Simulation summary

Formula & Space group & Case & Functional & Remark & Result \\
\hline
aluminum arsenide & - & interstitial Sn (Sn_i) diffusion, neutral charge state & r2SCAN & - & migration energy for three-dimensional diffusion 0.82 eV \\
Gd1.75La0.25Sn2O7 & Fd-3m & random alloy & r2SCAN & - & alloy mixing energy E_mix 0.7 meV atom⁻¹; interaction parameter of mixing Ω_mix 0.036 eV per shared site; net magnetic spin moment μ_spin 0.00 μ_B/atom; mass per unit volume 7.55 g/cm³; relative excess volume V^E/V_Vegard 0.0 % \\
gadolinium pyrosilicate & P21/c & (001) surface plane, terminated by O over O and GdO2, from the bulk band edges & r2SCAN & - & ionization energy 6.83 eV \\
tin sesquioxide & R-3 & F incorporated on the O sublattice (F_O) & r2SCAN+rVV10 with HSE06 band edges & further charges may be stable & ε(+/-) − E_v 1.75 eV; E_c − ε(+/-) 1.46 eV \\